{"formula": "intermetallic Pd8Cu7In3", "sg": "Cmmm, No. 65", "case": "(331) face", "xc": "r2SCAN+rVV10", "work function [eV]": 4.78}
{"formula": "LaRu2B2", "sg": "Fddd", "case": "(100) surface", "xc": "r2SCAN+rVV10", "work function [eV]": 3.43}
{"formula": "ruthenium germanide (Ru4Ge3)", "sg": "I-43d, No. 220", "case": "(100) face", "xc": "r²SCAN", "work function [eV]": 4.81}
{"formula": "cobalt tantalum telluride (CoTaTe2)", "sg": "Pmna, No. 53", "case": "(010) face", "xc": "r2SCAN+rVV10", "work function [eV]": 4.38}
{"formula": "intermetallic SrCu2Al", "sg": "R-3m, No. 166", "case": "(0001) face", "xc": "r²SCAN", "work function [eV]": 2.42}
{"formula": "Li3Ca3RhPd2", "sg": "P-62m", "case": "(10-10) surface", "xc": "r2SCAN+rVV10", "work function [eV]": 2.63}
{"formula": "intermetallic RhZnAl2", "sg": "I4/mmm, No. 139", "case": "(001) face", "xc": "r²SCAN", "work function [eV]": 3.95}
{"formula": "zirconium gallium antimonide (Zr2GaSb3)", "sg": "P-4m2, No. 115", "case": "(111) face", "xc": "r²SCAN", "work function [eV]": 4.40}